## InCdBr3 (space group Pnma), Te on the Br site (2-fold site), 1 out of 24
revPBE0 results
calculated energy separation between the highest filled and lowest empty states: 1.923 eV
net spin magnetic moment per cell: 1 Bohr magnetons
largest on-site spin moment: 0.309 Bohr magnetons

## In6Ga2As5Sb3 (space group Pm)
HSE06 hybrid DFT results
calculated energy separation between the highest filled and lowest empty states: 0.083 eV

## InGa5PSb5 (space group P3m1), neutral In-on-Ga antisite (site 3 of 5), 36 atoms per supercell
HSE03 results
calculated energy separation between the highest filled and lowest empty states: 0.000 eV

## Ga8AsSb7 (space group Amm2), neutral vacant Sb site (site 2 of 4), 32 atoms per supercell
HSE06 hybrid DFT results
calculated energy separation between the highest filled and lowest empty states: 0.000 eV

## Pb6SSe2Te3 (space group P3m1), In on the Pb site (site 1 of 6), 1 out of 18
r2SCANh results
calculated energy separation between the highest filled and lowest empty states: 0.364 eV
net spin magnetic moment per cell: 1 Bohr magnetons
largest on-site spin moment: 0.254 Bohr magnetons

## MgMn2SnO6 (space group R3), H substituting for O (site 1 of 2), 1 in 24
GGA-PBEsol results
calculated energy separation between the highest filled and lowest empty states: 0.000 eV

## CaTiN2 (space group Pmmn), Si on the N site (6-fold site), 1 out of 16
GGA-PBEsol results
calculated energy separation between the highest filled and lowest empty states: 0.000 eV

## SrZrSe3 (space group Pnma), As on the Se site (next to 3 Zr), 1 out of 24
r2SCAN+D3(BJ) results
calculated energy separation between the highest filled and lowest empty states: 0.000 eV

## CuInTe2 (space group I-42d), Li on the Cu site, 1 out of 8
GGA-PBEsol results
calculated energy separation between the highest filled and lowest empty states: 0.170 eV

## ZrTiPt2Si2 (space group R3m), neutral Si vacancy (10-fold site), 24-atom cell
GGA-PBEsol results
calculated energy separation between the highest filled and lowest empty states: 0.000 eV

## Chevrel-phase Mo3Se4
r2SCAN meta-GGA results
calculated energy separation between the highest filled and lowest empty states: 0.026 eV

## Ta3Nb3AsP5 (space group P1), W on the Ta site (next to 4 As and 2 P), 1 out of 12
HSE06 hybrid DFT results
calculated energy separation between the highest filled and lowest empty states: 0.000 eV

## CsHSe (space group R3m), neutral H interstitial, 36-atom cell
RS-DDH results
calculated energy separation between the highest filled and lowest empty states: 3.146 eV
net spin magnetic moment per cell: 1 Bohr magnetons
largest on-site spin moment: 0.519 Bohr magnetons

## In5GaSb6 (space group P2), neutral Sb vacancy (next to 1 Ga and 3 In), 24-atom cell
r2SCAN+D3(BJ) results
calculated energy separation between the highest filled and lowest empty states: 0.000 eV

## ZrTiFe2Ir2Al2 (space group P-4m2), Pt on the Fe site, 1 out of 8
HSE06 hybrid DFT results
calculated energy separation between the highest filled and lowest empty states: 0.000 eV
net spin magnetic moment per cell: 2 Bohr magnetons
largest on-site spin moment: 1.613 Bohr magnetons

## Ga5Al3P5As3 (space group Pm), Si on the P site (site 5 of 5), 1 out of 10
GGA-PBEsol results
calculated energy separation between the highest filled and lowest empty states: 0.000 eV

## TeBr4 (space group C2/c), neutral vacant Br site (2-fold site), 30 atoms per supercell
DD-r2SCANH results
calculated energy separation between the highest filled and lowest empty states: 2.128 eV
net spin magnetic moment per cell: 1 Bohr magnetons

## LiGaI4 (space group I-4), neutral vacant Ga site, 48 atoms per supercell
HSE06 hybrid DFT results
calculated energy separation between the highest filled and lowest empty states: 1.269 eV
net spin magnetic moment per cell: 1 Bohr magnetons
largest on-site spin moment: 0.335 Bohr magnetons

## Pb4Sn3Se2Te5 (space group Cm), neutral vacant Te site (site 5 of 5), 42 atoms per supercell
HSE06 hybrid DFT results
calculated energy separation between the highest filled and lowest empty states: 0.172 eV

## triclinic La2W2O9, K on the W site (5-fold site), 1 out of 4
HSE06 hybrid DFT results
calculated energy separation between the highest filled and lowest empty states: 2.180 eV
net spin magnetic moment per cell: 5 Bohr magnetons
largest on-site spin moment: 1.056 Bohr magnetons

## Cu2HgSnTe4 (space group I-42m), W on the Hg site, 1 out of 4
HSE06 hybrid DFT results
calculated energy separation between the highest filled and lowest empty states: 0.000 eV
net spin magnetic moment per cell: 1.999 Bohr magnetons
largest on-site spin moment: 1.316 Bohr magnetons

## In2Ga6As5Sb3 (space group P3m1), S on the As site (site 3 of 5), 1 out of 15
HSE06 hybrid DFT results
calculated energy separation between the highest filled and lowest empty states: 0.000 eV

## SnGe9Si2 (space group P-4m2), neutral vacant Sn site, 48 atoms per supercell
HSE06 hybrid DFT results
calculated energy separation between the highest filled and lowest empty states: 0.000 eV

## TiNbVSn (space group F-43m), neutral Nb-on-vanadium antisite, 32 atoms per supercell
r2SCAN meta-GGA results
remark: doubtful
calculated energy separation between the highest filled and lowest empty states: 0.000 eV